Simulation summary

[r²SCAN] CsCO2N6 in P21/c, (010) surface, ending in O over CsN: outer atoms move out from slab middle (O) = 0.05 Å
[r²SCAN] MgS in R3m, (11-20) surface, ending in MgS over MgS: filled surface states above valence top = 0.14 eV, tensile surface stress averaged over directions = 0.1 N/m
[r2SCAN with HSE06 band edges] BaSiF6 in R-3m, no. 166, substitutional O on the F site (O_F), under the most favorable growth conditions for the defect: formation energy with Fermi level in mid gap = 1.22 eV
[r²SCAN] LiDySn in P63mc, (0001) surface, ending in half a plane of Dy over Li: work function = 2.27 eV
[r2SCAN+rVV10] ordered In0.5Al0.5As in R3m, no. 160, (11-20)-oriented surface, InAlAs2 termination above InAlAs2: tensile surface stress averaged over directions = 0.7 N/m
[r²SCAN] MgVO3 in Cmcm, no. 63, (010)-oriented surface, O termination above MgV: outer atoms move out from slab middle (O) = -0.03 Å
[r2SCAN with HSE06 band edges] AgCu3O2 in R-3m, no. 166, substitutional Cl on the O site (Cl_O), under the most favorable growth conditions for the defect (remark: further charges may be stable): formation energy with Fermi level in mid gap = 1.65 eV
[r²SCAN] orthorhombic antiperovskite Ca3GeO in Pnma, no. 62, neutral vacancy on the Ge sublattice (V_Ge), at the Ge-rich extreme: formation energy = 3.81 eV